* I (Cmcm, orthorhombic), V$_{I}^{0}$ (site 2 of 2), supercell size: 32 atoms, reference: pure elements: PET-OMAD-S+D3(BJ) (machine-learned potential) (remark: doubtful: it relaxed to a cell whose proportions differ from the given one's by over 8%) formation energy 0.86 eV
* ordered W$_{0.8}$Mo$_{0.2}$S$_{1.4}$Se$_{0.6}$ (Cm, monoclinic), atomically thin sheet, 1 monolayer: r²SCAN+D3(BJ) (remark: doubtful) ionization potential 5.83 eV
* TiCoAl (I4mm): vdW-DF-C09 density of states within about 0.4 eV of the Fermi level 0.946 states/eV per atom
* Pt$_4$NiCu$_4$, slab model of the (001) surface, ~7 Å thick, indexed on the ordered crystal's axes: LDA (VWN) density of states within about 0.2 eV of the Fermi level 1.077 states/eV per atom